Compound & Space group & System & Theory & Remark & Surface energy σ [J/m^2] \\
\hline
VNbO4(100) slab & No. 119 & t_film = 7.8 Å & DFT-r2SCAN & doubtful: it includes the strain energy of another functional's geometry & 0.8 \\